CsZnI3 (cesium zinc iodide) [C2/m, #12], (001) face, 12.3 Å thick layer; PBEsol; electron affinity: 2.39 eV
TaMo2CN2 [P-6m2]; PBEsol+DMFT; largest lasting moment of a d shell in the paramagnet: 0.065 μB; largest instantaneous moment of a d shell: 1.692 μB
Sr3TiRuO7 [I4mm], neutral Sr vacancy (site 1 of 3), 48-atom cell; PBEsol (remark: doubtful: the cells may be in different spin or electronic states, so their differences needn't come from the stated change); spin polarisation near the Fermi level: 2.16 %; net spin moment of the cell: 0.211 μB
intermetallic RuIr(001) [Pmma, #51], 14.1 Å thick layer; PBEsol; surface energy: 3.17 J/m²
In2Ga5AlP8 [P3m1], neutral Ga vacancy (site 4 of 5), 48-atom cell, from the pure elements; r2SCAN; formation energy: 4.67 eV
WMo [Amm2]; v2-sregTM; density of states within about 0.2 eV of the Fermi level: 0.533 states/eV per atom
intermetallic Y5ScCu4(110) [P4/mmm, #123], 7.3 Å thick layer; HISS (remark: doubtful: it includes the strain energy of another functional's geometry); surface energy: 1.15 J/m²
Sn4SiGe5 [Cm, #8], neutral germanium vacancy (site 4 of 5), 30-atom simulation cell; HSE06; density of states within about 0.4 eV of the Fermi level: 0.141 states/eV per atom
KVSe2 [P63/mmc], (11-20) surface, 8.7 Å film; WC (remark: doubtful: it includes the strain energy of another functional's geometry); surface energy: 0.59 J/m²
Ca3N2 [C2/m]; HSE06; theoretical widest gap near the Fermi level: 2.381 eV; theoretical gap between filled and empty levels: 2.381 eV; vs experiment: Ca3N2 (α, anti-bixbyite, Ia-3): band gap = 1.55 eV
HfNi7As2 (hafnium nickel arsenide) [I4/mmm, #139]; HSE06; theoretical band gap: 0.00 eV
intermetallic Ru3NiAl6 [Amm2, #38]; HISS; density of states within about 0.4 eV of the Fermi level: 0.215 states/eV per atom
intermetallic Rh2AlGa [P21, #4]; PBEsol+DMFT; largest lasting moment of a d shell in the paramagnet: 0.052 μB; largest instantaneous moment of a d shell: 1.155 μB; mass enhancement of the quasiparticles: 1.093
Ni7B3 (nickel boride) [P63mc, #186], neutral carbon in an interstitial position, in the nickel-rich limit, using a cell of 40 atoms; PBEsol; formation energy: 2.22 eV
In3Ga4PAs6 [P1, #1], neutral gallium on the arsenic site (site 2 of 6), 28-atom cell, chemical potentials of the pure elements; PBEsol; formation energy: 1.76 eV
intermetallic Ru4Co3Ir5 [C2, #5]; r2SCAN; formation energy: 0.06 eV per atom